DFT results

Formula	Space group	System	Method	Work function [eV]
Y2Ni2Sn	-	(100) film, about 7 Å thick (on the ordered crystal's own axes)	DFT (r2SCAN)	3.11
tetragonal Al2Ag5	I4/mmm	(110) facet, 10.8 Å film	DFT (r2SCAN)	4.44
monoclinic NiPdCo	C2/m	(001) facet, 10.1 Å film	hybrid DFT (HSE06)	4.06
monoclinic In4BaSb2	C2/m	(010) facet, 5.1 Å film	DFT (r2SCAN)	3.85